Computed values

GGA-PBEsol gives B1 S5 Y6(0 1 0) surface (C2/m) (11.6 Å film) an E<sub>surf</sub> of 1.09 J/m2.
GGA-PBEsol gives Ag1 Rb5 Sb2 (R-3m) a calculated widest band gap in the vicinity of the Fermi level of 0.669 eV and a calculated electronic gap between occupied and empty levels of 0.669 eV.